CoI₃ [C2/m], point defect Te_{I} (site 1 of 2), 1 in 24 | r2SCAN+rVV10 | cell spin magnetic moment 1 Bohr magnetons | largest on-site spin moment 0.345 Bohr magnetons
Pb₂HfSnO₆ [R3], point defect Al_{Pb} (site 1 of 2), 1 in 6 | r2SCAN meta-GGA | cell spin magnetic moment 1 Bohr magnetons | largest on-site spin moment 0.308 Bohr magnetons